Relaxed structures from a DFT study of interstitial H near the interface of HfO2 on In-terminated InAs(001)

They can include metastable forms and reference structures, such as a clean host or a free molecule. Learned potentials proposed many of the starting structures, and made any amorphous part.

A periodic cell (As40H3Hf42In48O95, net moment 1 μB), relaxed in r2SCAN:
228
Lattice="12.2171 0 0 0 12.2171 0 -0.5656 0.4822 28.2393" pbc="T T T"
O 0.929 0.727 0.061
In 5.887 3.251 0.226
In 12.112 2.739 0.306
In 8.631 6.886 0.396
In 9.295 11.908 0.458
In 2.786 6.518 0.747
In 2.873 0.073 0.798
As 10.685 7.951 1.596
As 1.252 4.633 1.727
As 7.391 4.895 1.684
As 10.393 1.611 1.847
As 4.557 8.02 1.849
As 7.372 10.781 1.782
As 4.587 1.661 1.941
As 1.306 10.65 2.048
In 8.887 3.307 3.249
In 11.939 6.23 3.207
In 9.057 9.286 3.241
In 2.934 3.242 3.269
In 6.018 0.106 3.446
In 12.023 0.127 3.373
In 5.938 6.335 3.356
In 2.936 9.259 3.509
As 1.392 1.699 4.796
As 10.483 4.725 4.805
As 4.395 4.787 4.838
As 1.316 7.663 4.829
As 7.53 7.817 4.839
As 7.51 1.724 4.87
As 10.477 10.831 4.867
As 4.462 10.838 4.958
In 5.935 3.242 6.344
In 12.08 3.22 6.32
In 12.062 9.282 6.324
In 2.886 0.184 6.372
In 9.01 0.17 6.405
In 2.856 6.241 6.418
In 9.004 6.261 6.364
In 6.013 9.308 6.426
As 4.411 1.722 7.874
As 10.59 1.682 7.876
As 1.323 4.74 7.939
As 7.454 4.765 7.883
As 4.432 7.778 7.895
As 10.55 7.769 7.875
As 1.402 10.796 7.852
As 7.523 10.841 7.953
In 9.058 3.257 9.331
In 2.91 3.243 9.419
In 5.937 6.273 9.447
In 2.93 9.308 9.438
In 9.056 9.258 9.449
In -0.126 12.309 9.371
In 5.913 12.376 9.375
In -0.154 6.324 9.479
As 7.504 1.722 10.783
As 1.389 1.654 10.867
As 10.701 10.695 10.938
As 4.367 4.813 10.989
As 10.471 4.808 10.952
As 1.396 7.837 11.032
As 7.475 7.775 10.995
As 4.475 10.82 10.961
In 8.984 12.247 12.121
In -0.139 3.24 12.299
In 6.047 3.296 12.307
In 2.902 12.363 12.4
In 2.882 6.347 12.62
In 8.967 6.287 12.594
In 6.011 9.323 12.562
In 0.034 9.366 12.734
As 10.486 1.585 13.581
As 4.571 1.687 13.725
As 7.807 10.766 13.886
As 1.338 4.618 13.988
As 7.332 4.746 14.121
As 10.63 7.692 14.149
As 4.362 7.96 14.178
As 1.595 11.02 14.241
In 6.036 12.236 15.049
In 8.935 2.939 15.107
In -0.266 0.377 15.312
In 3.154 3.2 15.265
In 11.712 5.682 15.515
In 5.587 6.121 15.581
In 9.436 9.421 15.717
In 3.255 9.68 15.949
O 10.27 4.23 16.047
O 11.09 10.79 16.029
O 3.834 5.004 16.09
O 5.192 10.771 16.234
O 2.551 1.73 16.544
O 6.657 1.379 16.623
H 7.637 1.476 16.74
O -0.301 1.891 16.869
H 8.196 9.359 16.918
O 9.204 1.853 17.134
O 1.558 9.204 17.333
O 10.863 8.363 17.557
O 11.792 5.431 17.703
O 5.575 6.332 17.742
O 8.399 6.56 17.669
Hf -0.26 10.108 17.726
Hf 10.651 3.278 17.797
O 4.118 9.073 17.853
Hf 1.375 1.709 18.025
O 4.781 3.353 18.014
Hf 3.883 5.189 18.139
Hf 5.674 10.381 18.189
O 0.775 11.909 18.265
Hf 5.743 1.801 18.461
Hf 10.208 6.748 18.5
O 4.804 12.253 18.545
O 2.258 3.835 18.617
O 10.097 10.924 18.584
O 7.509 11.431 18.562
Hf 9.077 0.512 18.801
O 2.29 6.495 18.753
Hf 7.057 6.833 19.03
O 6.91 8.909 19.005
O 9.709 4.614 19.127
Hf 2.564 8.648 19.093
O 0.041 3.137 19.178
O 7.51 2.021 19.348
Hf 0.729 5.211 19.438
O 10.006 2.143 19.627
O 2.473 1.189 19.683
O 0.415 9.625 19.678
Hf 8.632 9.985 19.723
O 9.023 7.807 19.871
O 2.867 10.528 19.851
O 11.732 6.875 19.991
O 4.278 4.909 20.121
O 7.199 5.086 20.092
O 4.364 7.84 20.182
Hf 8.438 3.522 20.329
O 5.315 10.437 20.27
O 4.87 1.931 20.432
Hf 3.168 3.147 20.444
Hf 1.196 11.533 20.37
Hf 4.183 12.073 20.509
O 11.7 12.556 20.553
O 8.999 11.884 20.716
O 2.05 4.972 21.037
Hf 11.511 2.407 21.082
O 1.828 7.874 21.118
O 10.205 9.575 21.248
Hf -0.065 8.451 21.284
O -0.326 4.527 21.421
Hf 3.442 6.491 21.412
O 6.878 7.32 21.471
Hf 5.593 8.898 21.513
O 1.327 2.57 21.712
O 7.66 9.793 21.7
O 2.602 12.197 21.861
O 5.804 12.392 21.864
O 9.697 3.241 21.983
O 6.934 3.298 22.03
O 8.854 5.866 22.038
Hf 8.863 7.984 22.017
Hf 10.567 11.544 22.081
O 0.379 10.478 22.167
Hf 6.882 5.316 22.341
O 3.715 2.973 22.418
O 4.984 5.662 22.514
Hf 5.481 1.982 22.617
O 10.831 7.465 22.646
O 11.233 1.216 22.708
Hf 10.528 5.124 22.819
O 4.184 8.089 22.772
Hf 1.366 4.524 22.939
Hf 7.143 11.429 23.144
O 5.562 10.14 23.227
Hf 2.292 1.465 23.267
O 2.713 5.899 23.335
O 9.021 12.319 23.356
O 0.044 5.702 23.856
Hf 9.84 1.966 23.979
O 8.583 8.074 23.975
O 10.82 10.672 24.041
O 4.054 1.027 24.087
O 6.665 1.075 24.084
O 11.089 3.547 24.126
O 1.786 3.166 24.327
O 0.989 0.425 24.366
O 6.815 5.353 24.35
Hf 4.522 6.155 24.441
Hf 0.701 10.598 24.376
Hf 4.244 9.27 24.554
O 9.797 5.753 24.68
O 0.357 8.592 24.692
O 2.721 10.586 24.73
Hf 10.571 7.827 24.814
O 8.377 3.037 24.872
O 7.764 10.567 24.937
O 5.749 7.834 25.051
O 3.182 7.66 25.261
O 4.105 4.534 25.405
O 10.63 0.968 25.527
Hf 11.541 4.82 25.745
Hf 7.459 8.616 25.714
Hf 9.614 11.225 25.679
Hf 7 1.831 25.945
Hf 8.234 4.883 25.898
O 9.698 9.151 26.038
O 5.049 10.44 26.05
Hf 3.903 12.252 26.009
Hf 1.336 7.371 26.094
O 1.346 5.338 26.183
Hf 0.336 1.004 26.314
Hf 2.52 3.671 26.297
O 11.504 6.832 26.271
O 0.188 11.109 26.324
O 2.416 1.46 26.452
O 8.216 0.497 26.642
O 0.228 3.125 26.592
O 8.079 6.782 26.588
O 5.273 1.265 26.679
O 6.888 3.643 26.958
O 9.982 4.369 26.962
H 2.894 6.703 27.385
O 1.027 8.451 27.732
O 6.939 8.923 27.655
O 10.086 11.191 27.681
O 3.493 11.493 27.857
O 3.364 4.064 27.985
In -0.409 10.001 28.182
In 5.182 10.108 28.218

A periodic cell (As40H3Hf42In48O95, net moment 1 μB), relaxed in r2SCAN:
228
Lattice="12.2171 0 0 0 12.2171 0 -0.5656 0.4822 28.2393" pbc="T T T"
O 0.915 0.736 0.051
In 5.897 3.252 0.223
In 12.073 2.753 0.271
In 8.615 6.88 0.412
In 9.293 11.898 0.447
In 2.862 0.075 0.786
In 2.77 6.514 0.756
As 10.668 7.954 1.602
As 1.223 4.627 1.719
As 7.376 4.89 1.703
As 10.376 1.61 1.839
As 7.361 10.781 1.781
As 4.571 1.663 1.934
As 4.537 8.022 1.857
As 1.29 10.657 2.045
In 11.907 6.219 3.207
In 9.026 9.274 3.248
In 2.901 3.228 3.262
In 8.859 3.284 3.265
In 5.983 0.096 3.443
In 11.994 0.123 3.372
In 5.904 6.325 3.365
In 2.901 9.251 3.514
As 1.359 1.69 4.802
As 10.447 4.717 4.812
As 4.353 4.773 4.841
As 1.277 7.654 4.836
As 7.494 7.807 4.849
As 7.463 1.711 4.886
As 10.441 10.826 4.868
As 4.425 10.831 4.963
In 12.035 3.203 6.324
In 12.013 9.268 6.329
In 8.957 0.144 6.415
In 2.844 0.168 6.384
In 5.876 3.224 6.364
In 2.809 6.218 6.422
In 8.954 6.239 6.377
In 5.966 9.293 6.432
As 4.346 1.709 7.905
As 10.537 1.663 7.874
As 1.274 4.719 7.949
As 7.398 4.745 7.9
As 4.381 7.758 7.898
As 10.491 7.763 7.885
As 1.355 10.775 7.861
As 7.465 10.822 7.973
In 8.987 3.21 9.341
In 2.872 9.272 9.446
In -0.189 12.284 9.367
In 5.856 12.361 9.401
In 2.826 3.214 9.461
In 5.874 6.256 9.463
In 12.004 6.306 9.474
In 8.987 9.232 9.475
As 7.459 1.676 10.82
As 1.273 1.629 10.907
As 10.402 4.79 10.934
As 10.628 10.691 10.948
As 4.3 4.794 11.004
As 1.326 7.81 11.048
As 7.4 7.755 11.028
As 4.406 10.789 10.969
In 8.941 12.21 12.208
In 11.915 3.188 12.338
In 5.992 3.278 12.309
In 2.817 12.322 12.398
In 8.872 6.21 12.592
In 2.794 6.311 12.64
In 5.962 9.341 12.601
In -0.045 9.363 12.727
As 4.521 1.627 13.677
As 10.22 1.688 13.715
As 1.25 4.543 14.002
As 7.775 10.709 13.973
As 10.599 7.563 14.134
As 7.325 4.641 14.152
As 4.291 7.944 14.174
As 1.509 11.011 14.29
In 6.07 12.321 15.105
In -0.213 0.605 15.211
In 3.122 3.147 15.219
In 8.523 2.671 15.506
In 11.528 5.457 15.502
In 5.591 6.088 15.48
In 9.342 9.059 15.808
In 3.284 9.72 15.941
O 3.907 4.899 16.074
O 10.903 11.003 16.081
O 10.029 4.12 16.167
O 5.21 10.806 16.245
O 6.7 1.664 16.474
H 10.185 11.469 16.537
O 2.734 1.713 16.622
O -0.107 2.101 16.769
H 8.155 9.416 16.999
O 9.476 1.625 17.207
O 1.548 9.258 17.33
O 10.857 8.409 17.511
O 8.44 6.62 17.613
O 11.784 5.384 17.689
O 5.613 6.344 17.658
Hf 10.693 3.22 17.844
O 4.127 9.07 17.828
Hf -0.21 10.143 17.788
Hf 1.463 1.736 18.03
Hf 3.871 5.294 18.073
Hf 5.681 10.387 18.192
Hf 5.827 1.821 18.283
O 4.686 3.365 18.304
O 0.769 11.969 18.265
Hf 10.244 6.728 18.487
O 4.88 12.296 18.507
O 2.265 3.916 18.564
O 10.095 10.936 18.59
O 7.509 11.428 18.578
O 2.295 6.546 18.698
Hf 9.046 0.538 18.874
Hf 7.079 6.833 18.982
O 6.903 8.903 19.024
O 9.735 4.645 19.145
Hf 2.588 8.681 19.093
O 0.091 3.106 19.218
O 7.541 2.076 19.281
Hf 0.758 5.177 19.44
O 2.563 1.28 19.698
O 10.006 2.176 19.672
O 0.4 9.665 19.674
Hf 8.636 9.976 19.731
O 2.863 10.599 19.77
O 11.76 6.91 19.946
O 9.033 7.796 19.851
O 4.345 5.113 20.062
O 7.217 5.111 20.061
O 4.337 7.916 20.182
Hf 3.454 3.238 20.256
Hf 8.456 3.557 20.339
O 5.308 10.464 20.257
O 5.024 1.908 20.431
Hf 1.222 11.562 20.421
Hf 4.227 12.138 20.475
O 11.707 12.554 20.561
O 8.995 11.862 20.78
O 2.121 4.94 20.996
Hf 11.531 2.407 21.121
O 1.831 7.897 21.098
O 10.218 9.556 21.238
Hf -0.073 8.445 21.28
O -0.305 4.571 21.387
Hf 3.451 6.529 21.417
O 6.878 7.323 21.478
Hf 5.609 8.92 21.503
O 7.669 9.78 21.691
O 1.233 2.549 21.823
O 2.643 12.193 21.848
O 5.813 12.369 21.893
O 6.96 3.32 22.023
O 9.717 3.26 22.006
O 8.871 5.859 22.024
Hf 8.868 7.969 22.01
Hf 10.576 11.531 22.104
O 0.4 10.483 22.16
O 3.729 2.954 22.289
Hf 6.891 5.333 22.348
O 4.986 5.644 22.514
Hf 5.504 1.983 22.597
O 10.854 7.457 22.635
O 11.19 1.186 22.715
Hf 10.55 5.115 22.817
O 4.211 8.091 22.771
Hf 1.402 4.499 22.893
Hf 2.318 1.487 23.244
O 5.589 10.13 23.231
Hf 7.16 11.43 23.152
O 2.719 5.912 23.32
O 9.043 12.277 23.433
O 0.075 5.67 23.839
Hf 9.846 1.965 24.001
O 8.604 8.073 23.966
O 10.846 10.634 24.046
O 4.092 1.079 24.084
O 6.7 1.081 24.078
O 11.113 3.531 24.126
O 1.008 0.441 24.345
O 1.874 3.193 24.32
O 6.845 5.369 24.349
Hf 4.522 6.167 24.436
Hf 0.731 10.609 24.384
Hf 4.268 9.281 24.557
O 9.822 5.756 24.675
O 0.386 8.598 24.682
O 2.75 10.608 24.713
Hf 10.594 7.844 24.803
O 8.385 3.048 24.874
O 7.758 10.55 24.953
O 5.762 7.836 25.055
O 3.194 7.676 25.258
O 4.13 4.556 25.416
O 10.647 0.967 25.539
Hf 11.578 4.826 25.725
Hf 7.476 8.601 25.723
Hf 9.61 11.222 25.655
Hf 7.006 1.841 25.941
Hf 8.256 4.887 25.897
O 9.709 9.149 26.036
Hf 3.917 12.271 26.002
Hf 1.353 7.383 26.097
O 5.056 10.454 26.053
O 1.367 5.352 26.186
Hf 0.355 1.012 26.307
Hf 2.537 3.683 26.298
O 11.524 6.84 26.252
O 0.23 11.116 26.323
O 2.432 1.468 26.456
O 8.221 0.505 26.633
O 0.26 3.134 26.576
O 8.098 6.776 26.603
O 5.284 1.279 26.688
O 6.908 3.654 26.961
O 10.018 4.36 26.957
H 2.898 6.724 27.396
O 1.022 8.458 27.736
O 6.929 8.912 27.657
O 10.088 11.191 27.662
O 3.494 11.503 27.847
O 3.379 4.08 27.989
In -0.413 10.007 28.176
In 5.176 10.11 28.218

A periodic cell (As40H3Hf42In48O95, charge -1), relaxed in r2SCAN:
228
Lattice="12.2171 0 0 0 12.2171 0 -0.5656 0.4822 28.2393" pbc="T T T"
O 0.919 0.731 0.053
In 5.894 3.246 0.221
In 12.079 2.746 0.276
In 8.612 6.878 0.413
In 9.293 11.898 0.443
In 2.863 0.067 0.791
In 2.773 6.507 0.754
As 10.669 7.951 1.592
As 1.223 4.625 1.715
As 7.369 4.89 1.693
As 10.373 1.608 1.833
As 7.361 10.782 1.772
As 4.571 1.658 1.93
As 4.536 8.018 1.85
As 1.285 10.648 2.038
In 11.907 6.219 3.201
In 9.027 9.274 3.239
In 2.901 3.225 3.257
In 8.855 3.285 3.253
In 5.984 0.093 3.44
In 11.992 0.118 3.365
In 5.903 6.324 3.361
In 2.897 9.244 3.507
As 1.357 1.686 4.786
As 10.444 4.716 4.795
As 4.352 4.772 4.83
As 1.275 7.649 4.829
As 7.495 7.807 4.834
As 7.462 1.714 4.872
As 4.42 10.827 4.946
As 10.437 10.826 4.859
In 12.035 3.204 6.309
In 12.008 9.266 6.322
In 8.953 0.148 6.407
In 2.843 0.166 6.37
In 5.874 3.222 6.356
In 2.808 6.214 6.419
In 8.957 6.243 6.364
In 5.963 9.292 6.418
As 1.351 10.778 7.843
As 4.342 1.706 7.888
As 10.533 1.672 7.856
As 1.273 4.711 7.936
As 7.399 4.75 7.879
As 4.382 7.758 7.883
As 10.487 7.763 7.875
As 7.452 10.829 7.95
In 8.987 3.223 9.33
In 2.862 9.267 9.431
In 12.026 12.291 9.35
In 5.85 12.363 9.39
In 2.826 3.207 9.453
In 5.872 6.251 9.451
In 12.008 6.306 9.462
In 8.975 9.243 9.454
As 7.45 1.689 10.797
As 1.269 1.629 10.901
As 10.404 4.796 10.926
As 10.63 10.688 10.917
As 4.302 4.787 10.989
As 1.327 7.805 11.033
As 7.405 7.75 11.01
As 4.389 10.794 10.955
In 8.99 12.259 12.153
In 11.916 3.196 12.341
In 6.004 3.295 12.309
In 2.796 12.312 12.407
In 8.886 6.224 12.597
In 2.796 6.307 12.631
In 5.916 9.299 12.563
In -0.041 9.364 12.716
As 4.497 1.651 13.659
As 10.219 1.7 13.726
As 7.701 10.788 13.867
As 1.224 4.574 14.011
As 10.591 7.604 14.146
As 7.333 4.645 14.157
As 4.282 7.936 14.187
As 1.506 11.002 14.314
In 6.028 12.361 15.113
In -0.197 0.623 15.207
In 3.088 3.155 15.212
In 8.509 2.663 15.515
In 11.481 5.472 15.518
In 5.59 6.081 15.486
In 9.222 9.287 15.553
In 3.302 9.74 15.943
O 3.9 4.891 16.085
O 10.877 11.007 16.083
O 10.001 4.113 16.192
O 5.263 10.805 16.253
O 6.685 1.662 16.498
O 2.732 1.715 16.622
H 10.212 11.492 16.6
O -0.111 2.114 16.779
H 8.258 9.375 16.979
O 9.475 1.608 17.222
O 1.556 9.251 17.341
O 8.433 6.571 17.649
O 10.912 8.385 17.583
O 11.772 5.368 17.711
O 5.603 6.336 17.673
O 4.135 9.076 17.834
Hf -0.227 10.096 17.777
Hf 10.685 3.214 17.858
Hf 1.458 1.727 18.031
Hf 3.865 5.285 18.08
Hf 5.694 10.38 18.197
Hf 5.821 1.817 18.304
O 4.677 3.358 18.323
O 0.773 11.968 18.278
Hf 10.242 6.736 18.493
O 4.88 12.288 18.518
O 2.258 3.911 18.576
O 10.102 10.941 18.605
O 7.516 11.419 18.591
O 2.292 6.54 18.709
Hf 9.047 0.532 18.889
Hf 7.072 6.818 18.994
O 6.919 8.895 19.011
Hf 2.589 8.678 19.09
O 0.088 3.095 19.234
O 9.737 4.624 19.177
O 7.538 2.068 19.298
Hf 0.749 5.169 19.447
O 2.562 1.271 19.701
O 10.004 2.162 19.692
O 0.405 9.664 19.677
Hf 8.648 9.964 19.729
O 2.871 10.587 19.785
O 9.033 7.791 19.866
O 11.76 6.89 19.974
O 4.338 5.104 20.074
O 7.208 5.097 20.082
O 4.347 7.905 20.186
Hf 3.441 3.232 20.267
O 5.318 10.455 20.267
O 5.015 1.901 20.446
Hf 8.458 3.548 20.354
Hf 1.22 11.561 20.399
Hf 4.227 12.125 20.483
O 11.704 12.547 20.576
O 8.99 11.851 20.8
O 2.116 4.939 21.006
Hf 11.531 2.401 21.13
O 1.836 7.898 21.103
O 10.222 9.551 21.245
Hf -0.069 8.439 21.278
O -0.305 4.557 21.404
Hf 3.447 6.525 21.419
O 6.879 7.316 21.485
Hf 5.61 8.911 21.509
O 7.672 9.769 21.695
O 1.241 2.545 21.822
O 2.641 12.191 21.849
O 5.818 12.362 21.895
O 6.956 3.313 22.041
O 9.715 3.252 22.023
O 8.87 5.853 22.036
Hf 8.871 7.964 22.014
Hf 10.583 11.525 22.109
O 0.401 10.48 22.167
O 3.728 2.956 22.302
Hf 6.888 5.327 22.352
O 4.985 5.647 22.52
Hf 5.5 1.976 22.602
O 10.854 7.454 22.644
O 11.197 1.182 22.728
Hf 10.55 5.112 22.825
O 4.207 8.091 22.776
Hf 1.403 4.495 22.901
Hf 7.17 11.422 23.141
Hf 2.317 1.48 23.242
O 5.595 10.127 23.236
O 2.718 5.91 23.328
O 9.049 12.273 23.449
O 0.075 5.668 23.847
Hf 9.848 1.963 24.005
O 8.605 8.068 23.973
O 4.091 1.071 24.085
O 6.702 1.075 24.077
O 11.114 3.529 24.137
O 10.848 10.626 24.051
O 1.012 0.435 24.349
O 1.871 3.185 24.325
O 6.841 5.365 24.356
Hf 4.522 6.163 24.441
Hf 0.735 10.602 24.378
Hf 4.271 9.278 24.559
O 9.822 5.753 24.682
O 0.389 8.593 24.685
O 2.753 10.604 24.714
Hf 10.595 7.841 24.806
O 8.386 3.046 24.878
O 7.76 10.545 24.949
O 5.763 7.832 25.058
O 3.197 7.674 25.262
O 4.128 4.551 25.42
O 10.65 0.965 25.545
Hf 11.576 4.823 25.733
Hf 7.478 8.6 25.723
Hf 9.61 11.22 25.651
Hf 7.005 1.836 25.937
Hf 8.254 4.884 25.901
O 9.71 9.146 26.039
Hf 3.916 12.266 26.002
Hf 1.354 7.377 26.097
O 5.058 10.453 26.054
O 1.366 5.347 26.19
Hf 0.356 1.004 26.309
Hf 2.534 3.676 26.3
O 11.525 6.838 26.258
O 0.233 11.111 26.322
O 2.433 1.465 26.457
O 8.22 0.502 26.628
O 0.261 3.129 26.58
O 8.098 6.773 26.604
O 5.283 1.276 26.688
O 6.906 3.649 26.96
O 10.015 4.358 26.963
H 2.901 6.718 27.393
O 1.027 8.454 27.733
O 6.931 8.911 27.656
O 10.088 11.191 27.659
O 3.491 11.497 27.845
O 3.374 4.078 27.991
In -0.415 10.001 28.171
In 5.175 10.106 28.218

A periodic cell (As40H3Hf42In48O95, charge -1), relaxed in r2SCAN:
228
Lattice="12.2171 0 0 0 12.2171 0 -0.5656 0.4822 28.2393" pbc="T T T"
O 0.932 0.732 0.055
In 5.896 3.247 0.233
In 12.095 2.742 0.286
In 8.607 6.87 0.42
In 9.288 11.896 0.451
In 2.862 0.053 0.814
In 2.769 6.507 0.759
As 10.662 7.945 1.599
As 1.224 4.624 1.723
As 7.367 4.887 1.703
As 10.374 1.608 1.83
As 7.354 10.78 1.778
As 4.569 1.655 1.937
As 4.531 8.018 1.854
As 1.277 10.642 2.05
In 11.9 6.215 3.211
In 9.016 9.267 3.247
In 2.897 3.218 3.269
In 8.853 3.278 3.262
In 11.982 0.116 3.374
In 5.896 6.322 3.369
In 5.978 0.089 3.452
In 2.891 9.237 3.52
As 1.348 1.682 4.793
As 10.436 4.713 4.802
As 4.345 4.77 4.836
As 1.267 7.644 4.837
As 7.482 7.805 4.844
As 7.458 1.708 4.88
As 10.428 10.82 4.861
As 4.411 10.823 4.955
In 12.025 3.2 6.319
In 11.998 9.263 6.33
In 8.943 0.136 6.416
In 2.828 0.158 6.384
In 5.868 3.22 6.362
In 2.8 6.209 6.428
In 8.945 6.237 6.373
In 5.947 9.287 6.436
As 4.333 1.704 7.887
As 10.525 1.662 7.859
As 1.261 4.711 7.941
As 7.388 4.746 7.89
As 4.358 7.755 7.9
As 10.477 7.758 7.878
As 1.333 10.771 7.856
As 7.449 10.815 7.96
In 8.978 3.208 9.332
In 12.003 12.279 9.369
In 5.842 12.359 9.385
In 2.816 3.206 9.454
In 5.863 6.256 9.462
In 12.001 6.311 9.47
In 8.973 9.229 9.474
In 2.824 9.252 9.458
As 7.44 1.681 10.797
As 1.266 1.621 10.896
As 10.399 4.782 10.919
As 10.591 10.703 10.942
As 4.388 10.78 10.937
As 4.283 4.794 10.991
As 7.387 7.751 11.027
As 1.264 7.823 11.08
In 8.88 12.196 12.206
In 11.905 3.175 12.334
In 5.977 3.278 12.292
In 2.821 12.314 12.384
In 8.845 6.172 12.579
In 2.781 6.324 12.626
In 5.956 9.371 12.59
In -0.102 9.415 12.79
As 4.52 1.623 13.668
As 10.216 1.665 13.701
As 1.256 4.534 13.996
As 7.788 10.662 13.979
As 7.312 4.615 14.151
As 10.517 7.516 14.182
As 4.276 7.959 14.165
As 1.538 11.037 14.301
In 6.1 12.303 15.056
In -0.158 0.661 15.184
In 3.126 3.138 15.211
In 5.583 6.099 15.443
In 8.53 2.65 15.484
In 11.52 5.425 15.483
In 3.301 9.751 15.931
O 3.923 4.89 16.084
In 9.125 8.458 16.12
O 11.097 11.095 16.094
O 10.014 4.119 16.187
H 10.165 11.311 16.22
O 5.257 10.813 16.255
O 6.705 1.636 16.472
O 2.776 1.723 16.652
O -0.075 2.139 16.779
H 8.096 9.569 16.926
O 9.495 1.627 17.206
O 1.534 9.254 17.35
O 8.484 6.76 17.542
O 10.851 8.37 17.554
O 11.803 5.362 17.715
O 5.655 6.344 17.667
Hf 10.71 3.21 17.837
O 4.129 9.083 17.834
Hf -0.231 10.159 17.768
Hf 1.485 1.732 18.039
Hf 3.909 5.295 18.071
Hf 5.693 10.389 18.183
Hf 5.84 1.8 18.264
O 4.725 3.369 18.32
O 0.792 11.97 18.298
O 4.881 12.284 18.516
O 2.296 3.91 18.569
Hf 10.304 6.672 18.566
O 10.099 10.898 18.6
O 7.524 11.427 18.592
O 2.322 6.536 18.707
Hf 9.077 0.522 18.845
Hf 7.1 6.847 18.99
O 6.919 8.896 19.035
O 9.712 4.659 19.134
Hf 2.583 8.686 19.081
O 0.11 3.1 19.237
O 7.552 2.056 19.27
Hf 0.803 5.152 19.441
O 2.584 1.291 19.713
O 10.012 2.179 19.665
O 0.399 9.669 19.686
Hf 8.642 9.982 19.753
O 2.873 10.59 19.787
O 9.042 7.765 19.867
O 7.235 5.114 20.048
O 11.788 6.901 19.966
O 4.37 5.117 20.068
Hf 3.495 3.236 20.25
O 4.352 7.912 20.184
Hf 8.448 3.534 20.335
O 5.323 10.46 20.265
O 5.048 1.894 20.439
Hf 1.224 11.556 20.414
Hf 4.235 12.129 20.483
O 11.706 12.548 20.572
O 9.007 11.861 20.777
O 2.145 4.92 21.004
Hf 11.533 2.403 21.125
O 1.841 7.895 21.103
O 10.217 9.55 21.248
Hf -0.051 8.466 21.298
O -0.296 4.57 21.39
Hf 3.459 6.528 21.413
O 6.884 7.317 21.462
Hf 5.612 8.916 21.505
O 7.674 9.776 21.71
O 1.22 2.539 21.849
O 2.645 12.189 21.852
O 5.815 12.357 21.908
O 6.965 3.317 22.009
O 9.718 3.261 21.998
O 8.875 5.859 22.035
Hf 8.877 7.965 22.02
Hf 10.576 11.53 22.109
O 0.402 10.474 22.173
O 3.737 2.942 22.288
Hf 6.896 5.33 22.344
O 4.992 5.642 22.515
Hf 5.509 1.973 22.601
O 10.861 7.457 22.639
O 11.182 1.183 22.72
Hf 10.556 5.11 22.818
O 4.215 8.085 22.775
Hf 1.409 4.492 22.895
Hf 2.322 1.478 23.248
O 5.589 10.122 23.24
Hf 7.159 11.421 23.168
O 2.724 5.909 23.32
O 9.041 12.27 23.438
O 0.079 5.661 23.843
Hf 9.846 1.957 24.011
O 8.605 8.067 23.974
O 4.1 1.071 24.086
O 6.706 1.08 24.083
O 11.107 3.525 24.128
O 10.845 10.629 24.053
O 1.006 0.435 24.345
O 1.884 3.191 24.323
O 6.85 5.365 24.341
Hf 4.524 6.163 24.435
Hf 0.73 10.604 24.395
Hf 4.268 9.276 24.563
O 9.826 5.754 24.674
O 0.389 8.59 24.683
O 2.75 10.602 24.717
Hf 10.596 7.838 24.808
O 8.382 3.046 24.871
O 7.758 10.544 24.965
O 5.763 7.829 25.059
O 3.195 7.67 25.259
O 4.134 4.552 25.416
O 10.65 0.962 25.544
Hf 11.576 4.819 25.729
Hf 7.476 8.593 25.732
Hf 9.613 11.216 25.664
Hf 7.006 1.84 25.946
Hf 8.259 4.882 25.899
O 9.711 9.142 26.041
Hf 3.917 12.266 26.008
Hf 1.355 7.374 26.1
O 5.055 10.448 26.057
O 1.366 5.343 26.19
Hf 0.362 1.007 26.313
Hf 2.54 3.678 26.299
O 11.526 6.833 26.256
O 0.227 11.111 26.328
O 2.434 1.467 26.441
O 8.225 0.505 26.631
O 0.258 3.126 26.576
O 8.098 6.77 26.605
O 5.286 1.272 26.693
O 6.909 3.652 26.961
O 10.012 4.358 26.952
H 2.894 6.718 27.395
O 1.023 8.452 27.733
O 6.927 8.905 27.66
O 10.085 11.187 27.666
O 3.485 11.499 27.846
O 3.38 4.077 27.988
In -0.421 9.992 28.186
In 5.171 10.103 28.225
